Simulation summary

## GdYCF2 (P3m1)
r²SCAN results
effective mass of holes in the a–b plane: 2.2 m_0
hole eff. mass (c direction): 19 m_0

## BiAsS3 (Pnma)
r²SCAN+rVV10 results
hole eff. mass (c direction): 0.37 m_0
m*_h,b: 0.58 m_0
hole effective mass along [100]: 0.93 m_0

## Sr6PN2F3 (C2/m)
r²SCAN results
m*_h,b: 4.1 m_0
hole mass 3° off the a-axis: 4.3 m_0
hole effective mass at 3 degrees from the direction perpendicular to the ab plane: 25 m_0

## Mg2CdZn2Te5 (I-4m2)
r²SCAN+rVV10 results
effective mass of holes in the a–b plane: 0.58 m_0
hole eff. mass (c direction): 1.7 m_0

## Sr3(BH4)3(BO3) (Cmc21)
r²SCAN results
hole effective mass along [100]: 2.7 m_0
hole eff. mass (c direction): 3.8 m_0
m*_h,b: 4.4 m_0

## Li2GdHoF8 (I-4)
r²SCAN results
effective mass of holes in the a–b plane: 23 m_0
hole eff. mass (c direction): 20 m_0

## Ra2PoF2 (I4/mmm)
r²SCAN+rVV10 results
effective mass of holes in the a–b plane: 0.51 m_0

## LiTiV2O6 (P1)
r²SCAN+U results
m_h at 7° to [001]: 3.9 m_0
hole effective mass at 21° from the normal to the ac plane: 6.5 m_0
effective mass of holes at 5° to the bc-plane normal: 11 m_0

## C28H22Cl2CuN6O2S2 (P-1)
r²SCAN+rVV10 results
hole mass 8° off the a-axis: 3.8 m_0
hole effective mass at 10° from the b axis: 9.1 m_0

## C12H16N2O3 (P-1)
r²SCAN+rVV10 results
hole mass 4° off the a-axis: 1.8 m_0
hole effective mass at 15° from the normal to the ac plane: 22 m_0

## CaAg4F6 (P1)
r²SCAN results
effective mass of holes in a direction inclined at 12° to [10−1]: 3.5 m_0
effective mass of holes in a direction inclined at 27° to [101]: 26 m_0
hole effective mass at 5° from the normal to the ac plane: 45 m_0

## Li6Ac2O5(O2) (P-1)
r²SCAN results
effective mass of holes in a direction inclined at 13° to [111]: 0.79 m_0
effective mass of holes in a direction inclined at 15° to [1−11]: 3.9 m_0
effective mass of holes at 25° to the bc-plane normal: 15 m_0

## CClF3 (Cmc21)
r²SCAN+rVV10 results
hole eff. mass (c direction): 5.4 m_0
m*_h,b: 49 m_0

## K2TlAcO4 (P2/m)
r²SCAN results
hole effective mass along [100]: 2.0 m_0
m*_h,b: 2.1 m_0
out-of-plane hole effective mass (⊥ ab): 5.4 m_0

## Li2CrO2 (Immm)
r²SCAN+U results
hole effective mass along [100]: 1.8 m_0
hole eff. mass (c direction): 5.4 m_0
m*_h,b: 31 m_0

## Rb2SnI2Br4 (I4/mmm)
r²SCAN+rVV10 results
effective mass of holes in the a–b plane: 1.9 m_0
hole eff. mass (c direction): 0.66 m_0